Computed values

formula & symmetry & case & method & density of states within about 0.4 eV of the Fermi level [states/eV per atom] \\
\hline
Hf5ZrN5 & C2/m & neutral Hf vacancy (site 3 of 3), 33-atom cell & HSE06 & 0.291 \\
Nb3As2P & Imm2, #44 & - & r²SCAN+SOC & 0.244 \\